PBEsol predicts that Ba4Ni4SiGe7 (Cm) has a mean bond length at the Ge site for 3-fold coordination of 2.496 Å and a mean bond length at the Si site for 3-fold coordination of 2.466 Å. rVV10 predicts that Pb3GeSe4 (Pm, #6) has a mean bond length at the Ge site for 3-fold coordination of 2.641 Å and a mean bond length at the Pb site for 3-fold coordination of 2.859 Å. r2SCAN+rVV10 gives Ca3Sn5GeP6 (Cm) a mean bond length at the Ge site for 3-fold coordination of 2.519 Å and a mean bond length at the Sn site for 3-fold coordination of 2.685 Å. r2SCAN gives La4Zn4SiGe3 (Imm2, #44) a mean bond length at the Ge site for 3-fold coordination of 2.459 Å. r2SCAN predicts that Y3Cu4SiGe3 (Imm2, #44) has a mean bond length at the Ge site for 3-fold coordination of 2.509 Å. r2SCAN gives Ba2GeP2 (P21/c) a mean bond length at the Ge site for 3-fold coordination of 2.341 Å. r2SCAN gives Hf2CoNiSi2Ge2 (Pm, #6) a mean bond length at the Ge site for 3-fold coordination of 2.417 Å.